Simulation summary

Q: What does DFT-r2SCAN give for Rh2PdPt3 (P4/mmm)?
A: The mean Bader charge on rhodium atoms is 0.22 e, the mean Bader charge on palladium atoms is 0.10 e and the mean Bader charge on platinum atoms is -0.18 e.

Q: What does DFT-r2SCAN give for tetragonal La<sub>2</sub>Ir<sub>3</sub>PtP<sub>4</sub> (P-4m2)?
A: The mean Bader charge on lanthanum atoms is 1.62 e, the mean Bader charge on iridium atoms is -0.58 e, the mean Bader charge on platinum atoms is -0.52 e and the mean Bader charge on phosphorus atoms is -0.24 e.

Q: What does DFT-r2SCAN give for trigonal BaAl<sub>2</sub>Si<sub>2</sub>O<sub>8</sub> (P-3m1)?
A: The mean Bader charge on barium atoms is 1.73 e, the mean Bader charge on aluminum atoms is 2.58 e, the mean Bader charge on silicon atoms is 3.34 e and the mean Bader charge on oxygen atoms is -1.70 e.

Q: What does DFT-r2SCAN give for AgH3F4 (R-3c)?
A: The mean Bader charge on silver atoms is 0.84 e, the mean Bader charge on hydrogen atoms is 0.75 e and the mean Bader charge on fluorine atoms is -0.77 e.

Task: estimate the DFT-r2SCAN result for orthorhombic La<sub>6</sub>InGa<sub>5</sub> (Immm).
Answer: mean Bader charge on lanthanum atoms 1.20 e, mean Bader charge on indium atoms -1.07 e and mean Bader charge on gallium atoms -1.23 e

Q: What does DFT-r2SCAN give for tetragonal CuAg<sub>4</sub>Au<sub>4</sub> (I4/mmm)?
A: The mean Bader charge on copper atoms is 0.27 e, the mean Bader charge on silver atoms is 0.16 e and the mean Bader charge on gold atoms is -0.23 e.

Task: estimate the r2SCAN+rVV10 result for tetragonal NaBaSeF (P4/nmm).
Answer: mean Bader charge on sodium atoms 0.80 e, mean Bader charge on barium atoms 1.60 e, mean Bader charge on selenium atoms -1.54 e and mean Bader charge on fluorine atoms -0.86 e

Q: What does DFT-r2SCAN give for tetragonal YScAs<sub>2</sub> (P4/mmm)?
A: The mean Bader charge on yttrium atoms is 1.80 e, the mean Bader charge on scandium atoms is 1.71 e and the mean Bader charge on arsenic atoms is -1.75 e.

Q: What does DFT-r2SCAN give for monoclinic Y<sub>5</sub>Ag (C2/m)?
A: The mean Bader charge on silver atoms is -2.02 e.

Task: estimate the DFT-r2SCAN result for Ti3Ni2Pd (P4/mmm).
Answer: mean Bader charge on titanium atoms 1.29 e, mean Bader charge on nickel atoms -1.31 e and mean Bader charge on palladium atoms -1.27 e

Task: estimate the r2SCAN+U result for monoclinic MnAsO<sub>4</sub>·H<sub>2</sub>O (C2/c).
Answer: mean Bader charge on manganese atoms 1.92 e, mean Bader charge on hydrogen atoms 0.65 e, mean Bader charge on arsenic atoms 2.88 e and mean Bader charge on oxygen atoms -1.22 e

Task: estimate the DFT-r2SCAN result for orthorhombic La<sub>3</sub>Cu<sub>2</sub>Zn<sub>2</sub>Si<sub>4</sub> (Immm).
Answer: mean Bader charge on lanthanum atoms 1.47 e, mean Bader charge on copper atoms -0.30 e, mean Bader charge on zinc atoms -0.41 e and mean Bader charge on silicon atoms -0.75 e

Task: estimate the DFT-r2SCAN result for LaIrSi (P63/mmc).
Answer: mean Bader charge on lanthanum atoms 1.59 e, mean Bader charge on iridium atoms -2.06 e and mean Bader charge on silicon atoms 0.47 e

Q: What does r2SCAN+U give for monoclinic RbBa<sub>2</sub>PuO<sub>6</sub> (P2<sub>1</sub>/c)?
A: The mean Bader charge on rubidium atoms is 0.85 e, the mean Bader charge on barium atoms is 1.61 e, the mean Bader charge on plutonium atoms is 2.72 e and the mean Bader charge on oxygen atoms is -1.13 e.

Task: estimate the DFT-r2SCAN result for cubic ZrCu<sub>4</sub>Ag (F-43m).
Answer: mean Bader charge on zirconium atoms 1.67 e, mean Bader charge on copper atoms -0.31 e and mean Bader charge on silver atoms -0.42 e

Q: What does DFT-r2SCAN give for Sc14HfIn (P4/mmm)?
A: The mean Bader charge on scandium atoms is 0.44 e, the mean Bader charge on hafnium atoms is -3.08 e and the mean Bader charge on indium atoms is -2.30 e.